At the r²SCAN+rVV10 level, hcp Zn (spin-paired calculation) shows a D_calc of 7.73 g/cm3, a cohesive energy per atom of 1.67 eV/atom and a Fermi-level density of states of 0.175 per eV per atom. As measured, Zn (P63/mmc) has a density of 7130 kg/m³, or 7.13 g/cm³ (293 K) and a cohesive energy of 131 kJ/mol, or 1.36 eV per atom (heat of sublimation). According to r2SCAN, Ti2ZnAl (P4/mmm) has a rigidity modulus of 73 GPa and a tensile modulus of 182 GPa. At the r²SCAN+U level, tetragonal SrCa15Cu16O32 (I4/mmm) shows a net spin moment of 0.00 μ_B/atom. According to r2SCAN, the monoclinic Ga2Ti7O6 (20-1) surface (C2/m) (remark: on the O side of (20−1), with the saddle 0.24 eV below the gas) has a r2SCAN activation energy for H2 dissociation from the gas phase of 0 eV. At the G0W0 from r²SCAN level, rhombohedral Bi2SnTe4 (R-3m) shows a calculated G0W0 band gap of 0.83 eV. At the RPBE level, the orthorhombic TcFe4 (001) surface (Fmmm) shows a DFT (RPBE) adsorption energy for O* of -0.74 eV, a DFT (RPBE) adsorption energy for C* of 1.22 eV and a ΔE_C* − ΔE_O* (RPBE) of 1.965 eV. According to r2SCAN, the cubic TiNbRe2 (110) surface (Fm-3m) (remark: on (110), with the saddle 0.56 eV below the gas) has a r2SCAN activation energy for NH3 dissociation from the gas phase of 0.00 eV. At the r2SCAN level, the triclinic AuGe15Te8Se8 (03-2) surface (P1) shows a γ_surf of 0.20 J m⁻². According to r2SCAN, orthorhombic DyReB4 (Pbam) has a volume of 10.3 Å³/atom. According to r2SCAN, cubic Pd13Te3 (Fd-3m) has a D_calc of 11.22 g/cm3, an E_hull (compound itself excluded from the hull) of 9 meV atom⁻¹, a cohesive energy per atom of 3.97 eV/atom and a Fermi-level density of states of 0.54 per eV per atom. At the r2SCAN level, orthorhombic BaGa2O3S (Imm2) shows a B0 of 70 GPa. At the r2SCAN level, the (102) surface of Cu2MgSiTe4 (I-42m) shows a γ_surf of 0.40 J m⁻². According to r2SCAN, hexagonal YNi6Si4 (P-6m2) has a rigidity modulus of 80 GPa and a tensile modulus of 211 GPa. According to r2SCAN, triclinic Fe3Ga4Si (P-1) has a formation energy of -0.02 eV/atom. At the HSE06 level, orthorhombic Na2ZnSnS4 (Pmn21) shows a calculated electronic band gap of 2.69 eV. As measured, Na2ZnSnS4 (tetragonal, I-4) has a band gap of 3.1 eV. According to r²SCAN+rVV10, the Na_i defect in tetragonal MgHgZn2Se4 (I-42m) (remark: may include the filling of a band) has an interstitial sodium binding energy of -0.40 eV and a voltage on addition of one Na atom of -0.40 V. At the r2SCAN level, CaTi16C8As7 (P-6m2) shows a D_calc of 5.47 g/cm3, an E_hull (compound itself excluded from the hull) of 149 meV atom⁻¹, a cohesive energy per atom of 5.84 eV/atom and a Fermi-level density of states of 0.51 per eV per atom. According to r2SCAN, the hexagonal DyRhBi (30-32) surface (P-62m) has a γ_surf of 0.87 J m⁻². According to r²SCAN+rVV10, triclinic (H3O)4HfNbF12 (P-1) has a rigidity modulus of 10 GPa and a tensile modulus of 25 GPa. According to r²SCAN+rVV10, 1:2 ordered perovskite Ba3MgTa2O9 has a D_calc of 7.69 g/cm3, an E_hull (compound itself excluded from the hull) of -81 meV atom⁻¹ and a cohesive energy per atom of 6.77 eV/atom. As measured, it has a density of 7.636 g/cm³ (1:2 ordered hexagonal perovskite, theoretical density from lattice parameters). At the r2SCAN level, the (010) surface of MnFeCo2P2 (Pmc21) shows an E_vac − EF of 4.84 eV. At the HSE06 level, orthorhombic CaVO3 shows a calculated electronic band gap of 1.74 eV. At the r²SCAN+rVV10 level, trigonal Sc6Se2S (P-31m) shows an elongation ratio of the Wulff shape of 1.3, an ECS flatness of 1, a fractional area of the dominant set of symmetry-equivalent faces on the Wulff polyhedron of 92 %, an area-weighted mean surface energy from the Wulff construction of 0.885 J m⁻², an E_form (5 nm NP) of -1.080 eV/atom and a degree of sphericity of the equilibrium crystal habit of 0.83. According to r²SCAN+rVV10, tetragonal ZnInGaSe4 (I-4) has a net spin moment of 0.00 μ_B/atom.